{"formula": "Cl-passivated Si(100)-2×1 with each dimer atom bonded to one Cl", "case": "reaction Cl* + GeH4 → H* + GeH3Cl, simulation cell cross-section 1.18 nm²", "xc": "rev-vdW-DF2//r²SCAN+rVV10", "remark": "not checked against measurements", "reaction energy to the adsorbed products, relative to the separated reactants [eV]": 0.28, "E(separated products) − E(separated reactants) [eV]": 0.24}